Simulation summary

With PBE, we obtain for Zr2AlSi2 (P4/mbm) a total magnetic moment per atom of 0.00 μB per atom.
Calculations on PdNa2H4 (I4/mmm, no. 139) with r2SCAN yield a total magnetic moment per atom of 0.00 μB per atom.
With r2SCAN, we obtain for cubic perovskite CsCaCl3 (Pm-3m) a total magnetic moment per atom of 0.00 μB per atom.
With PBE, we obtain for LiScI4 (C2) a total magnetic moment per atom of 0.00 μB per atom.
With HSE06, we obtain for alpha-LiAlO2 (R-3m) a total magnetic moment per atom of 0.00 μB per atom.
Calculations on Pb5S2Br6 (C2/m) with HSE06+D3 yield a total magnetic moment per atom of 0.00 μB per atom.
With PBE, we obtain for CrCs3Cl5 (I4/mcm, no. 140) a total magnetic moment per atom of 0.00 μB per atom.
With r2SCAN, we obtain for ZnCu3AsO8 (R-3m, no. 166) a total magnetic moment per atom of 0.00 μB per atom.
Calculations on Sr3Mg2Zn4Ga6 (I4/mmm) with r2SCAN yield a total magnetic moment per atom of 0.00 μB per atom.
Calculations on ScBO3 (R32) with PBE yield a total magnetic moment per atom of 0.00 μB per atom.
With PBE, we obtain for ilmenite-type SnMnO3 a total magnetic moment per atom of 0.00 μB per atom.
Calculations on Ta5S2 (I4/mmm) with r2SCAN+rVV10 yield a total magnetic moment per atom of 0.00 μB per atom.